First-principles data

HSE06 on r²SCAN geometries predicts that the Frank partial at the edge of a vacancy-type faulted loop in Si in Fd-3m (Burgers vector 1/3⟨111⟩, line along ⟨110⟩, fault plane (111), core structure: 5/7 ring, with every atom fourfold, dipole array with cores 16 Å apart) (remark: not checked against measurements) has an E_core + Eel + ESF per unit length of dislocation of 1.139 eV/Å. r2SCAN meta-GGA gives Al substituting for Ti at the (113) twin boundary in C54 TiSi2 (substituting for Ti 1.2 Å from the boundary plane, one solute atom per 0.72 nm², with a the shortest axis and c the longest) (remark: not checked against measurements) a ΔE_seg from a substitutional site in bulk TiSi2 (negative = attractive) of -1.39 eV. RPA@PBEsol//r²SCAN+rVV10 gives the reaction 1/2 H2(g) → H(surface) on initially bare Ge(100), with buckled dimers (p(2×2)), after adsorbing 9.4 H per nm² (1.28 nm² cell) (remark: r2SCAN+rVV10 missed its lab check on metals; a rebuilt layer, which a real surface needn't reach) an average reaction energy from zero to this coverage of -0.35 eV. rev-vdW-DF2 gives bis(N,N'-diisopropylacetamidinato)manganese adsorbed on bare Cu(111) (coverage 0.67 per nm², intact) (remark: partly dissociated, with a bond stretched by over 18%) a length of the shortest adsorbate-to-surface Mn-Cu bond of 2.60 angstrom. rev-vdW-DF2 predicts that the dissociation of adsorbed CHCC into adsorbed CH and C2 on the Si-terminated TaSi2(10-12) surface (remark: not checked against measurements; the surface itself rearranges) has a ΔEr (each adsorbed species calculated separately) of 0.40 eV. PBEsol (partly with r²SCAN force constants) + T-matrix and Boltzmann transport predicts that F on C's site in C in Fd-3m (charge +1, no free-carrier scattering, 1e20 defects/cm³) (remark: the same calculation in r2SCAN missed its lab check on dopants that give free carriers; from a small supercell, whose images affect the defect strongly) has a mean phonon-defect scattering rate τ⁻¹ at 4 THz from the force-constant perturbation VK alone of 0.58 ns⁻¹, a mean phonon-defect scattering rate τ⁻¹ at 6 THz from the force-constant perturbation VK alone of 5.0 ns⁻¹, a mean phonon-defect scattering rate τ⁻¹ at 8 THz from the force-constant perturbation VK alone of 170 ns⁻¹, a mean phonon-defect scattering rate τ⁻¹ at 12 THz from the force-constant perturbation VK alone of 120 ns⁻¹, a mean phonon-defect scattering rate τ⁻¹ at 16 THz from the force-constant perturbation VK alone of 110 ns⁻¹ and a mean phonon-defect scattering rate τ⁻¹ at 24 THz from the force-constant perturbation VK alone of 95 ns⁻¹. B2GP-PLYP-D3(BJ)//ωB97X-D3(BJ) predicts that gaseous IrCp(NCMe) (name: (acetonitrile)(cyclopentadienyl)iridium) (remark: the singlet is spin-contaminated, so the true gap is probably about twice this) has a relative electronic energy of the singlet (triplet = 0) of 0.20 eV. DFT (PBEsol) gives polar orthorhombic (Pca21) ZrO2 with Sr on 3.12% of the cation sites and compensating vacancies on 1.56% of the O sites ((111) film at -1% biaxial strain, one quasi-random Zr31SrO63 cell) (remark: not checked against measurements) a direction-averaged clamped-strain static permittivity of 25.8, a static dielectric constant normal to the film at fixed strain of 27.0, an average high-frequency dielectric constant ε∞ of 5.45, an ε11^S (static, a = long axis) of 22.2, a clamped static relative permittivity along b of 27.2 and a polar-axis (c) static dielectric constant, strain-clamped of 28.0.